First-principles data

1. Ni-Ir-Pt compound Ni$_9$IrPt$_2$ [C2/m], (31$\bar{3}$) surface, slab: large: PET-MAD, on a structure that it relaxed and DFT didn't MLIP adsorption energy of H$_2$O (MLIP-relaxed structure) -0.60 eV, MLIP adsorption energy of NH$_3$ (MLIP-relaxed structure) -1.12 eV, H$_2$O adsorption energy minus NH$_3$ adsorption energy, relaxed and evaluated with a machine-learned interatomic potential 0.51 eV